DFT results

B3LYP-D4/C-PCM with no outer waters gives the aqueous [Pb(H₂PO₄)(H₂O)₄]⁺ ion (roughly square pyramidal, singlet, ligand bound by 1 phosphoryl O, protonated at phosphoryl O ×2; ligand, in any protonation state: phosphate) a bond length from Pb to the ligand's phosphoryl O of 2.394 Å, a shortest Pb–O(water) distance of 2.608 angstrom and a length of the longest lead–water bond of 2.636 angstrom.